Within r2SCAN+U, La2NiCoO6 in P21/c is found to have a density ρ of 7.11 g/cm3 and an E$_{compound}$ − E$_{competing}$ phases of -15 meV/atom. KFeTe2 in C2/m was studied in HSE06, where its calculated band gap E$_{g}$ equals 1.3 eV. CrVO$_{3}$(AsO$_{4}$) in P1, triclinic was studied in r2SCAN, where its net magnetic moment μ equals 0.0 μ_B/atom. Within r2SCAN, YOs$_{2}$C$_{2}$ in P-3m1, trigonal is found to have a density ρ of 12.35 g/cm3, an E$_{compound}$ − E$_{competing}$ phases of 322 meV/atom, a cohesive energy (E$_{coh}$) of 7.07 eV/atom and a total DOS at the Fermi energy of 0.55 per eV per atom. Within PBE, LiAgMgS2 in Pbcn is found to have a net magnetic moment μ of 0.0 μ_B/atom. Within PBE, PrPtIn in Pnma, orthorhombic is found to have an atomic volume of 24 Å3/atom. Cs2TlAgF6 in Fm-3m was studied in HSE06, where its calculated smallest direct gap equals 2.39 eV. Y$_{2}$MgSn$_{2}$ in P4/mbm, tetragonal was studied in r2SCAN, where its density ρ equals 5.52 g/cm3, its E$_{compound}$ − E$_{competing}$ phases equals 14 meV/atom, its cohesive energy (E$_{coh}$) equals 4.03 eV/atom and its total DOS at the Fermi energy equals 0.30 per eV per atom. Zr$_{5}$Sb$_{3}$ in P6$_{3}$/mcm, hexagonal (compare: elements) was studied in PBE, where its volume per atom (PBE) equals 22.64 Å3/atom, its ΔE$_{f}$ (PBE) equals -0.677 eV/atom and its largest local magnetic moment in PBE equals 0.00 Bohr magnetons. AgPbF$_{4}$ in I4/mcm, tetragonal was studied in r2SCAN, where its atomic volume equals 16 Å3/atom. BiI$_{3}$ in P6$_{3}$22, hexagonal was studied in PBE, where its density ρ equals 5.53 g/cm3, its E$_{compound}$ − E$_{competing}$ phases equals 83 meV/atom and its cohesive energy (E$_{coh}$) equals 2.02 eV/atom. Experimentally, BiI3 (R-3) has a density of 5.64 g/cm³ (printed as specific gravity) and a cohesive energy of 1.62 eV per atom (heats of formation). HfTi$_{2}$Mo$_{2}$ in R-3m, rhombohedral was studied in PBE, where its incompressibility equals 149 GPa. Li$_{4}$MnO$_{3}$ in R-3m, rhombohedral was studied in r2SCAN, where its maximum local magnetic moment equals 4.23 Bohr magnetons, its J$_{s}$ equals 0.00 T and its lowest energy among non-FM spin configurations, referenced to FM equals -26 meV per magnetic atom. Sb3O4Cl in P2/c was studied in r2SCAN+rVV10, where its atomic volume equals 18 Å3/atom. Within a learned potential, which relaxed it where DFT didn't, SrH$_{3}$BO$_{4}$ in R3, rhombohedral is found to have a volume from machine-learning force field relaxation without DFT refinement of 9.24 Å3/atom, a formation energy ΔE$_{f}$ predicted by a machine-learned interatomic potential (MLIP) for its own relaxed structure of -2.089 eV/atom and an energy above hull (E$_{hull}$) from relaxation with only a machine learning interatomic potential of 64 meV/atom. Within r2SCAN+rVV10, RbTaReO$_{6}$ in Imma, orthorhombic is found to have a net magnetic moment μ of 0.1 μ_B/atom. (NO$_{2}$)BiF$_{6}$ in Cmmm, orthorhombic was studied in HSE06, where its calculated band gap E$_{g}$ equals 5.0 eV. ZnMoN$_{2}$ in P6$_{3}$/mmc, hexagonal was studied in r2SCAN, where its modulus of elasticity in shear equals 121 GPa and its Young's modulus (Y) equals 317 GPa. Li$_{2}$SiN$_{2}$ in I-42d, tetragonal was studied in a learned potential, harmonic, on a structure that the potential relaxed and DFT didn't, where its lowest Γ-point optical phonon frequency from a machine-learned potential (negative if imaginary) equals 210 cm^-1, its MLIP highest zone-center phonon frequency without the non-analytical correction equals 950 cm^-1, its lowest phonon frequency at cell-doubling wavevectors from a machine-learning potential (negative if imaginary) equals 122 cm^-1, its MLIP minimum phonon frequency ω$_{min}$ (negative if imaginary, otherwise 0) equals 0 cm^-1, its maximum phonon frequency (machine-learning potential) equals 1057 cm^-1 and its average phonon frequency from a machine-learning interatomic potential equals 516 cm^-1. Within r2SCAN, Ti$_{2}$HgN in P6$_{3}$/mmc, hexagonal is found to have a formation energy of -1.1 eV/atom. NaBeAlP2 in P21/m was studied in HSE06, where its formation energy equals -0.6 eV/atom. KSr$_{2}$ClF$_{4}$ in P4mm, tetragonal was studied in r2SCAN, where its net magnetic moment μ equals 0.0 μ_B/atom. Ra$_{2}$ScNbO$_{6}$ in P4mm, tetragonal was studied in r2SCAN, where its atomic volume equals 15 Å3/atom. K$_{3}$VSe$_{4}$ in Pnma, orthorhombic was studied in r2SCAN+rVV10, where its density ρ equals 3.34 g/cm3, its E$_{compound}$ − E$_{competing}$ phases equals -60 meV/atom and its cohesive energy (E$_{coh}$) equals 3.57 eV/atom. Within a test of r2SCAN+U's magnetic order (no splitting calculated), TiTcO$_{4}$ in P2$_{1}$/c, monoclinic is found to have an average altermagnetic spin splitting (HSE06) of 0.000 eV. AgBa$_{2}$GaO$_{4}$ in P4/mmm, tetragonal was studied in r2SCAN, where its atomic volume equals 16 Å3/atom. Within r2SCAN with independent particles and HSE06's gap, LaB$_{2}$O$_{4}$Cl in C2, monoclinic (gap: HSE06, wavelength: 589, thickness: 500) is found to have an IPA optical dielectric constant of 3.06. ordered Hf$_{0.4}$Zr$_{0.6}$N in R3m, rhombohedral was studied in r2SCAN, where its atomic volume equals 12 Å3/atom. YRhSi in Pnma was studied in r2SCAN, where its modulus of elasticity in shear equals 66 GPa and its Young's modulus (Y) equals 170 GPa. Within r2SCAN, K$_{2}$AgAuO$_{4}$ in Amm2, orthorhombic is found to have a net magnetic moment μ of 0.0 μ_B/atom. Within PBE, AgGaSeS in Cc, monoclinic is found to have an atomic volume of 24 Å3/atom. Within PBE, TaReB in P-62m, hexagonal (no spin) is found to have an incompressibility of 312 GPa.